Computed values

HSE06-D3(BJ)//r²SCAN+rVV10 with a ωB97M-V cluster correction run on Si0.5Ge0.5(100) fully covered by OH–Si–Ge–H dimers, with the adsorbates on alternating sides of the row, etch step (*Ge)(*GeH)(*Si)Si(OH) + HF(g) + HF(g) → (*GeH)(*Si)SiF(OH) + *GeH + HF(g) (HF breaking the Si-Ge back bond, with a second HF as the proton's relay), target Si bound before the step to O at 1.66 Å, another Si at 2.36 Å and two Ge neighbours at 2.39 and 2.47 Å, 2.39 Å bond severed, in-plane cell area 1.22 nm² (remark: r2SCAN+rVV10 missed its lab check on barriers; one random arrangement of the alloy) finished: activation barrier (from the adsorbed state) = 1.96 eV, transition-state energy (relative to the separated reactants) = 0.64 eV, reverse barrier (from the adsorbed products) = 1.76 eV
rev-vdW-DF2//r²SCAN+rVV10 run on (0001) face of alpha-quartz SiO2 bearing 9.7 fluorine atoms per square nanometer, etch step (*O)SiF3 + HF(g) + HF(g) → *OH + HF(g) + SiF4(g) (HF breaking the last Si-O back bond, with a second HF as the proton's relay; once the site has reacted with 1 HF), 1.44 nm² supercell (remark: r2SCAN+rVV10 missed its lab check on barriers; a higher saddle may lie on the way; a lower adsorbed state, with the proton already passed, may exist; the saddle covers only a later part of the step) finished: activation barrier (from the adsorbed state) = 1.39 eV